DFT results

We ran HSE on Na_ad on free-standing ML 2H-MoTe₂ (remark: such sites, shapes and spins missed their lab check) and found that its total spin moment, charge state +1 is 0.0 μB, its d(Na–Te) to the nearest neighbour at q = +1 is 3.15 Å, its h_Na above the outer atomic plane (q = +1) is 2.38 Å, its Na Bader charge, charge state +1 is 0.89 e, its d(Na–Te) to the nearest neighbour at q = 0 is 3.05 Å and its h_Na above the outer atomic plane (q = 0) is 2.25 Å.
We ran r²SCAN on a freestanding 1.79 nm (100) film of Al (Fm3̄m) (number of atomic layers: 9, T: 300 K, transport axis: [001]) (remark: not checked against measurements) and found that its ballistic conductance per unit width at E − EF = -0.2 eV is 30.9 G₀/nm, its ballistic conductance per unit width at E − EF = -0.1 eV is 30.9 G₀/nm, its ballistic conductance per unit width at E − EF = +0.1 eV is 33.1 G₀/nm and its ballistic conductance per unit width at E − EF = +0.2 eV is 33.9 G₀/nm.
We ran HSE06 on r2SCAN geometries on an O atom (bonded to 2 In and 1 Zn; 2.72 Å from the defect) at interstitial H (charge +1; as a hydroxyl; nearest metals In at 2.6 Å, In at 2.6 Å, In at 2.7 Å, Ga at 2.8 Å and Ga at 2.8 Å) in reduced-density amorphous InGaZnO₄ (ρ = 5.53 g cm⁻³) (remark: such values missed their lab check; a learned potential made the glass; includes a lasting rearrangement of the glass) and found that its nuclear quadrupole coupling constant C_Q of ¹⁷O is 5.40 MHz.
When a C atom (in C6H18N3O3Zr; bonded to 3 H and N; one of 5 alike) of the adsorbed product of the step O-Zr(NMe2)3* + O3 → O-Zr(NMe2)2(NMeCH2-OOOH)* (earlier: Zr(NMe2)4 binds at O-H and loses NMe2 as HNMe2) on (1̄11)-oriented monoclinic ZrO₂ after surface hydroxylation (4.5 × 10¹⁴ OH/cm² in bridging sites) (θ = 0.75 nm⁻²) is calculated with r2SCAN+rVV10 (remark: the product may have lower forms), the minimum C–H bond length is 1.09 Å, the largest bond length d(C–H) is 1.10 Å, the bond length d(C-N) is 1.45 Å and the height relative to the topmost heavy atom of the surface before adsorption is 4.4 Å.
When one N2 molecule on free-standing graphene with a six-atom hole (one ring) whose 6 rim atoms are replaced by N (at the transition state for passing through) is calculated with r2SCAN+rVV10, the mean outward in-plane relaxation of the nearest atoms around the opening, away from the guest is 0.02 Å, the max. atomic displacement (sheet) is 0.02 Å, the substrate deformation energy is 0.01 eV and the net spin magnetisation is 0.00 μB.
When HfO₂, o-phase, Pbca, antipolar (on a (011) polar-phase template at +3% epitaxial strain, each phase in its own minimum-energy orientation) is calculated with GGA-PBEsol (remark: not checked against measurements), the smallest pseudocubic lattice constant is 4.999 Å, the intermediate pseudocubic lattice parameter is 5.074 Å and the longest pseudocubic axis is 5.385 Å.
When the gas-phase dissociative electron attachment e⁻ + ZnMe(SiH3) → ZnMe⁻ + SiH3 is calculated with B2GP-PLYP-D3(BJ)//ωB97X-D3(BJ) (remark: not checked against measurements), the Eth (thermochemical, 0 K) is 2.16 eV.
We ran PBEsol ΔSCF on r2SCAN+rVV10 geometries on a Cl atom (in Cl3Hf; bonded to Hf) of the adsorbed product of the step HfCl4 → HfCl3* + Cl* on bare Mo(110) (coverage 0.89 per nm²) (remark: its lab check passed, but had no case like this; the product may have lower forms; a charge-transfer final state, so the main line may lie higher) and found that its Cl 2p3/2 binding energy (referenced to the Fermi level, calibrated to one measured line) is 198.85 eV.
We ran ωB97X-D3(BJ) on the transition state of the gas-phase reaction CoCp(CO) + Si(OH)(OSiH3)3 → CoH(OSi(OSiH3)3)Cp(CO) (triplet path; second reactant: a molecular model of a lone silanol; surface modeled: silica) and found that its breaking H–O bond length is 1.56 Å, its MBO of the breaking H–O bond is 0.13, its forming Co–H bond length is 1.47 Å, its MBO of the forming Co–H bond is 0.66, its forming Co–O bond length is 1.96 Å and its MBO of the forming Co–O bond is 0.56.
We ran r2SCAN+rVV10 on perovskite SrTiO3 with 1 Hf for Ti in 4 formula units ((001) film clamped to the lattice of LaNiO3, space group P4) (remark: not checked against measurements; for one orientation of the dopants) and found that its maximum displacement d_max of O from its ideal site is 0.46 Å.
We ran r2SCAN+rVV10 on polar orthorhombic (Pca21) Hf₀.₅Zr₀.₅O₂ with Ti on 6.25% of the cation sites (film constrained in plane to the (111) net of the polar phase, biaxially strained by -2%, own lowest-energy orientation, alloy modeled by one Hf₁₅Zr₁₅Ti₂O₆₄ SQS) (remark: not checked against measurements) and found that its energy referenced to the polar Pca21 film is -0.4 meV per formula unit.
When gaseous NiMe2⁺ (doublet, cation of: dimethylnickel) is calculated with ωB97X-D3(BJ), the central atom–ligand distance d(Ni–C) is 1.888 Å and the carbon–nickel–carbon angle is 87 °.